Simulation summary

[revPBE] Pb₄SSe₂Te (space group No. 139) (remark: doubtful: the cell and its end members may not have kept one structure): E_mix (ref. Pb₂SSe and Pb₂TeSe, both P4/mmm) = 6.981 meV per atom